Calculated properties

With HSE06, we obtain for the (110) surface of Ir2PtNiAl4 in P4mm (10.4 Å film) a density of electronic states g(E) within roughly 0.2 eV on either side of the Fermi level of 0.362 states/eV per atom.
Calculations on the (0001) surface of V2Mo2Al3 in R-3m (18.4 Å film) with r²SCAN yield a density of electronic states g(E) within roughly 0.2 eV on either side of the Fermi level of 0.749 states/eV per atom.
Calculations on BaMgAuAg(11-20) surface in R3m (7.1 Å thick) with PBEsol (remark: doubtful) yield a density of electronic states g(E) within roughly 0.2 eV on either side of the Fermi level of 0.538 states/eV per atom.
Calculations on NbRh(001) surface in Pmma (9.6 Å thick) with HSE06 yield a density of electronic states g(E) within roughly 0.2 eV on either side of the Fermi level of 0.815 states/eV per atom.
Calculations on MnP-type ZrTe in Pnma with PBEsol yield a density of electronic states g(E) within roughly 0.2 eV on either side of the Fermi level of 0.407 states/eV per atom.
Calculations on YbPdPb(10-10) surface in P-62m (20.3 Å thick) with PBEsol (remark: doubtful) yield a density of electronic states g(E) within roughly 0.2 eV on either side of the Fermi level of 3.218 states/eV per atom.
Calculations on RuPdP in F-43m with optB88-vdW yield a density of electronic states g(E) within roughly 0.2 eV on either side of the Fermi level of 0.446 states/eV per atom and a mean carrier speed at the Fermi energy of 6.421 10⁵ m/s.
With HSEsol, we obtain for Ca2Cu2Ga(010) surface in C2/c (8.3 Å thick) a density of electronic states g(E) within roughly 0.2 eV on either side of the Fermi level of 0.469 states/eV per atom.
With rVV10, we obtain for PdPtGe(100) surface in I-4m2 (4.0 Å thick) (remark: doubtful) a density of electronic states g(E) within roughly 0.2 eV on either side of the Fermi level of 0.480 states/eV per atom.
With WC, we obtain for Mg2Pd3Zn(110) surface in P4/mmm (4.2 Å thick) a density of electronic states g(E) within roughly 0.2 eV on either side of the Fermi level of 0.370 states/eV per atom.
Calculations on Ti3MoC3N in R3m with r²SCAN yield a density of electronic states g(E) within roughly 0.2 eV on either side of the Fermi level of 0.364 states/eV per atom.
Calculations on the (110) surface of TaMnCo2 in Fm-3m (4.2 Å film) with HSE06 yield a density of electronic states g(E) within roughly 0.2 eV on either side of the Fermi level of 0.230 states/eV per atom, an electron spin polarization in an energy window around EF of 59.89 % and a highest spin moment of any atom of 4.173 μ_B.
Calculations on Cu2Sn3 in P6_3/mmc with r²SCAN yield a density of electronic states g(E) within roughly 0.2 eV on either side of the Fermi level of 0.382 states/eV per atom.
With PBEsol, we obtain for Zr6InC in R-3 a density of electronic states g(E) within roughly 0.2 eV on either side of the Fermi level of 0.990 states/eV per atom, a shear modulus (VRH average) of 41.90 GPa, an aggregate Young's modulus Y (VRH) of 111.2 GPa, a single-crystal elastic constant C11 of 161.3 GPa, a single-crystal elastic constant C12 of 77.09 GPa and a single-crystal elastic constant C13 of 75.01 GPa.
With SCAN+rVV10, we obtain for MgYSn2(100) surface in I4/mmm (9.0 Å thick) (remark: doubtful) a density of electronic states g(E) within roughly 0.2 eV on either side of the Fermi level of 0.684 states/eV per atom.
With r²SCAN, we obtain for the (110) surface of AuGa in Pnma (9.3 Å film) (remark: doubtful) a density of electronic states g(E) within roughly 0.2 eV on either side of the Fermi level of 0.273 states/eV per atom.
Calculations on BaPtNiAl5(100) surface in Imm2 (8.2 Å thick) with r²SCAN yield a density of electronic states g(E) within roughly 0.2 eV on either side of the Fermi level of 0.565 states/eV per atom.
Calculations on MoAs2(010) surface in Cmc2_1 (11.7 Å thick) with MS1 yield a density of electronic states g(E) within roughly 0.2 eV on either side of the Fermi level of 0.281 states/eV per atom.
With TASK, we obtain for Sc6Sb3AsSe2(010) surface in C2/m (11.8 Å thick) a density of electronic states g(E) within roughly 0.2 eV on either side of the Fermi level of 0.456 states/eV per atom.
With r²SCAN, we obtain for W2MoVO8(010) surface in Cmm2 (10.2 Å thick) a density of electronic states g(E) within roughly 0.2 eV on either side of the Fermi level of 0.246 states/eV per atom, an electron spin polarization in an energy window around EF of -0.57 % and a highest spin moment of any atom of 1.496 μ_B.
With HISS, we obtain for MoMn2B4(100) surface in Immm (7.5 Å thick) a density of electronic states g(E) within roughly 0.2 eV on either side of the Fermi level of 0.214 states/eV per atom, an electron spin polarization in an energy window around EF of 3.26 % and a highest spin moment of any atom of 3.461 μ_B.
With LDA, we obtain for a (001) surface slab of Fe3Pt2 (slab thickness ca. 9 Å, Miller indices {100} in the underlying cubic lattice, Ru substitution at the outermost Fe positions) a density of electronic states g(E) within roughly 0.2 eV on either side of the Fermi level of 1.492 states/eV per atom, an electron spin polarization in an energy window around EF of -11.01 % and a highest spin moment of any atom of 2.856 μ_B.
Calculations on ordered Mg0.25Zn0.75Rh(11-20) surface in R-3m (4.2 Å thick) with r²SCAN (remark: doubtful) yield a density of electronic states g(E) within roughly 0.2 eV on either side of the Fermi level of 1.273 states/eV per atom.
Calculations on TaGe(001) surface in P2_13 (10.2 Å thick) with r2SCAN+SOC yield a density of electronic states g(E) within roughly 0.2 eV on either side of the Fermi level of 0.360 states/eV per atom.